At the HISS level, monoclinic CrBiCl₆ (C2) (up-up-down spin configuration) shows a calculated energy gap of 3.92 eV.

At the PBEsol+U level, Gd6UO12 (R-3) shows a maximum local spin moment of 6.830 μB.

According to MACE-MPA-0 (machine-learned potential), hexagonal Cu₂Co₅Ru (P6̄m2) (applied [112̄0]–[0001] shear of +3.38%) has a strain-induced change in total energy of 2.712 meV per atom and a τ of 2.161 GPa.

According to optB86b-vdW, tetragonal VPb₂O₄ (I4/mmm) has a near-Fermi-level density of states (DOS, window half-width ≈ 0.2 eV) of 0.308 states/eV per atom, a spin polarisation in the vicinity of the Fermi level of 86.25 % and a maximum local spin moment of 0.919 μB.